Simulation summary

Crystal & Symmetry & Case & Functional & Remark & Result \\
\hline
AsBi$_{2}$Ca$_{6}$P & P2$_{1}$/c, #14 & $\mathrm{C_{Bi}}$ center & DD-RSH-CAM & - & trap level E$_{t}$ − E$_{v}$ (+3/+2) 0.21 eV; trap depth E$_{c}$ − E$_{t}$ (+3/+2) 1.27 eV; trap level E$_{t}$ − E$_{v}$ (0/-1) 1.02 eV; trap depth E$_{c}$ − E$_{t}$ (0/-1) 0.47 eV \\
CaCo$_{2}$F$_{6}$(10$\bar{1}$0) surface & P$\bar{3}$1m, #162 & terminated by half a layer of CaF$_{2}$ over CoF$_{2}$, from the bulk band edges & HSE06 & - & ionisation energy 6.7 eV \\
B$_{2}$GaLi$_{3}$O$_{6}$(011) surface & P$\bar{1}$, #2 & terminated by Li over LiO$_{2}$, from the bulk band edges & r2SCAN & - & electron affinity χ 1.6 eV \\
GeN$_{6}$Sr$_{7}$ & Pbcn, #60 & $\mathrm{N_{i}}$ center, reservoirs: phases into which the host would decompose & r2SCAN with HSE06 band edges & further charges may be stable & E$_{form}$ at the VBM (q = +3) -0.40 eV; E$_{form}$ at the VBM (q = +2) -0.09 eV; E$_{form}$ at the VBM (q = +1) -0.26 eV; E$_{form}$ at the VBM (q = 0) 1.11 eV; E$_{form}$ at the VBM (q = -1) 3.37 eV \\